Simulation summary

* GaP (F-43m), Si_Ga at the P core of the 30° Shockley partial dislocation, Burgers vector 1/6⟨112⟩, line along ⟨110⟩, glide plane (111), core structure: glide set, with its core atoms paired along the line, one defect per 15.4 Å of line: r2SCAN shortest interatomic distance to Si at the core in charge state -1 2.21 Å, Löwdin charge on Si at the dislocation core in charge state -1 0.47 e, core-centre distance of the minimum-energy site, charge -1 3.0 Å, excess Voronoi cell volume in the defect-free core at its preferred segregation site (charge state -1) 1.0 %
* SiC (F-43m), Si on C's site at the C core of the 90° Shockley partial, Burgers vector 1/6⟨112⟩, line along ⟨110⟩, glide plane (111), core structure: glide set, with the double-period reconstruction, one defect per 12.3 Å of line: r2SCAN dNN(Si), bulk, q = 0 2.15 Å, Löwdin partial charge of Si in the bulk for the 0 charge state -0.18 e, relaxation volume in the bulk, charge state 0 15.8 Å³